DFT results

* Ta2V3C5 (P-6m2), on the lattice of Ta2Nb3C5: PBEsol magnetization M 0.26 μB per atom
* RhCo (P-6m2): PBE magnetization M 1.22 μB per atom